{"compound": "tetragonal BaMg3SnBiF", "space_group": "No. 129", "system": "ion: Mg, by: vacancy, directions: 1", "method": "r2SCAN (on a learned potential's structures, which DFT didn't relax again where its forces were small, with any size correction from that potential's own relaxations)", "migration barrier for vacancy-mediated Mg diffusion [eV]": 0.60}